Computed values

Mo4S3Se2Te3 [Cm, #8], P substitutional on Se (site 1 of 2), 12.5% P substitution by PBE+D3(BJ) → calculated largest energy gap near the Fermi level 0.418 eV, calculated HOMO-LUMO energy gap ΔE_HL 0.000 eV
GeSi5N8 [Pm] by HSE06@PBE → calculated largest energy gap near the Fermi level 5.764 eV, calculated HOMO-LUMO energy gap ΔE_HL 5.764 eV
Hf3Zr2S10 [P-3m1], neutral Hf vacancy (site 2 of 2), 45-atom cell by HSE06@PBE → calculated largest energy gap near the Fermi level 1.560 eV, calculated HOMO-LUMO energy gap ΔE_HL 1.560 eV
InGa2Al2N5 [Cm], neutral Al vacancy (site 2 of 2), 30-atom cell by HSE06@PBE → calculated largest energy gap near the Fermi level 0.979 eV, calculated HOMO-LUMO energy gap ΔE_HL 0.884 eV, total spin magnetic moment of the cell 3 μB, max. atomic spin moment m_s 0.258 μB